DFT results

* melt-quenched amorphous InGaZnO$_{4}$ (quench rate 270 K/ps), O atom (of a hydroxyl; neighbours Ga at 1.93 Å (which has 4 O), Zn at 2.00 Å (4 O), Ga at 2.29 Å (5 O); H at 0.968 Å; 0.97 Å from the defect) at interstitial H (charge +1; as a hydroxyl; nearest metals Ga at 2.5 Å, Zn at 2.5 Å, Ga at 2.7 Å, Ga at 3.4 Å and In at 3.4 Å): LAK with a full core hole on r2SCAN geometries (remark: such values missed their lab check; a learned potential made the glass) shift of the onset of the O K-edge absorption (relative to the same atom without the defect) 1.09 eV, shift of the centroid of the O K-edge absorption (relative to the same atom without the defect) 0.53 eV
* dissociation of adsorbed Si$_{3}$H$_{8}$ into adsorbed SiH$_{3}$SiH$_{2}$ and SiH$_{3}$ on Si-terminated Mo$_{3}$Si(110) with 5.9 preadsorbed I atoms per nm², surface cell area 1.35 nm²: harmonic transition-state theory on RPBE//rev-vdW-DF2 (remark: an adsorbed state may be short-lived; the layer rearranges into a higher form than its reference, and a lower one may exist; no saddle, and the path may rise further) log10 of the backward rate constant in s⁻¹ (300 °C, per site at unit coverages) 1.6
* the aqueous equilibrium [Pd(H2O)4]²⁺ + C10H12N2O8⁴⁻ ⇌ [Pd(C10H12N2O8)]²⁻ + 4 H2O, ligand, in any protonation state: ethylenediaminetetraacetate: r2SCAN-D4/SMD//B3LYP-D4 with 12 explicit outer waters (remark: the same calculation in ωB97M-V/SMD missed its lab check; the method's mean absolute error on like measurements is 2.9 log units; a structure keeps a stray imaginary mode) log10 of the binding constant at 25 °C 38.0
* amorphous indium gallium oxide with an atomic In:Ga ratio of 1:1, In atom (bonded to 5 O; 3.61 Å from the defect) at an O vacancy (charge 0; the missing O was bonded to 3 Ga; nearest metals Ga at 1.5 Å, Ga at 1.6 Å, Ga at 2.4 Å, In at 3.4 Å and Ga at 3.4 Å): LAK on r2SCAN geometries (remark: such values missed their lab check, which had only other elements; a learned potential made the glass) quadrupole coupling C_Q of ¹¹⁵In -294 MHz
* amorphous indium gallium oxide with an atomic In:Ga ratio of 1:2, Ga atom (bonded to 5 O; to 4 O without the defect; 3.71 Å from the defect) at interstitial H (charge +1; as a hydroxyl; nearest metals Ga at 2.6 Å, Ga at 2.6 Å, Ga at 2.7 Å, Ga at 3.1 Å and In at 3.3 Å): r2SCAN meta-GGA (remark: such values missed their lab check; a learned potential made the glass; includes a lasting rearrangement of the glass) quadrupole coupling C_Q of ⁷¹Ga -26.0 MHz, field-gradient asymmetry η 0.45
* antiparallel bilayer of CdI2-type ZnBr2 on HfSe2 in AbC CbA stacking, stacking order: bottom → top, anions: uppercase, in-plane lattices: strained to match: r2SCAN+rVV10 (remark: not checked against measurements) energy relative to AbC AcB stacking 64.11 meV per unit cell, interlayer spacing between the facing atomic planes 3.808 Å, electrostatic potential step (vacuum above minus below) 83.5 mV
* single V adatom on the W(100) surface: r2SCAN+rVV10 (remark: the slab's magnetism may be an artefact) distance to the nearest W atom (at the easiest hop's saddle) 2.28 Å, height above the clean surface's outermost atom (at the easiest hop's saddle) 1.11 Å, Bader charge (at the easiest hop's saddle) 0.48 e, magnitude of its Hirshfeld spin moment (at the easiest hop's saddle) 1.68 μB
* zinc-blende indium monophosphide (space group F$\bar{4}$3m), N in an interstitial position (N$_{i}$), neutral charge state, 1 unpaired electron, defect concentration 1 × 10²⁰ cm⁻³, T = 300 K, RTA: r2SCAN + T-matrix and Boltzmann transport (remark: this method missed its lab check; leaves out scattering by the defect's spin or reorientation; rough, as an atom is too loosely held to be harmonic) phonon frequency (below which 50% of the heat is carried) 1.1 THz, phonon mean free path (below which 50% of the heat is carried) 340 nm
* O vacancy in the vicinity of the a-InGaZnO$_{4}$/a-HfO$_{2}$ interface, within non-crystalline InGaZnO$_{4}$, 2.0 Å from interface no. 2: r2SCAN meta-GGA (remark: one site in one model; shallow levels aren't counted; a nearby site is lower; a lower state of another sort isn't counted; a lower structure may be missing) stable charge across the gap of amorphous InGaZnO4 2 e
* bixbyite diindium trioxide, indium–oxygen divacancy (V$_{In}$–V$_{O}$), In site with O coordination number 6 and average bond distance 2.19 Å, supercell moment 2 μB for charge +3, 1 μB for charge +2: r2SCAN meta-GGA (remark: the same atoms are lower as another defect; one charge would lose its carrier to a band; the host also self-traps holes; from an extrapolated curve; such barriers missed their lab check, and real ones can be far lower) Marcus capture barrier (hole capture at charge +2) 0.34 eV
* TS of the protolysis WOF$_{3}$I(g) + HI(g) → WOF$_{2}$I$_{2}$(g) + HF(g), singlet-state reaction: ωB97X-D3(BJ) magnitude of the imaginary frequency 662 cm-1, total Hirshfeld charge on the first reactant's atoms 0.02 e
* a-In–Ga–Zn–O with cation ratio In:Ga:Zn = 10:1:1, O atom (bonded to 2 In and 2 Zn; 2.26 Å from the defect) at an O vacancy (charge +2; the missing O was bonded to 3 In and 1 Zn; nearest metals In at 2.0 Å, Zn at 2.2 Å, In at 2.2 Å, In at 2.9 Å and Zn at 3.1 Å): LAK on r2SCAN geometries (remark: such values missed their lab check; a learned potential made the glass; includes a lasting rearrangement of the glass) quadrupole coupling C_Q of ¹⁷O 1.33 MHz